formula & system & method & remark & ⟨Z*$_{aa}$⟩ of Al [e] & mean Al BEC along b [e] & avg. Al Born effective charge (BEC, cc component) [e] & ⟨Z*$_{aa}$⟩ of Ti [e] & mean Ti BEC along b [e] & avg. Ti Born effective charge (BEC, cc component) [e] \\
\hline
rutile-structured TiO$_2$ with 2 aluminum substituted for titanium and 1 missing oxygen atom per 8 formula units & most stable configuration found, (100)-oriented film, +2% in-plane biaxial strain, P1 symmetry, axes of the ideal rutile cell & PBEsol on r2SCAN+rVV10 geometries & not checked against measurements & 3.40 & 3.53 & 3.52 & 5.02 & 5.29 & 6.30 \\
rutile-structured TiO$_2$ with 2 aluminum substituted for titanium and 1 missing oxygen atom per 8 formula units & lowest-energy configuration found, (110) film epitaxially strained to RuO$_2$, space group Cm, axes of the ideal rutile cell with a ≤ b & PBEsol on r2SCAN+rVV10 geometries & not checked against measurements & 3.49 & 3.49 & 3.51 & 5.27 & 5.27 & 6.03 \\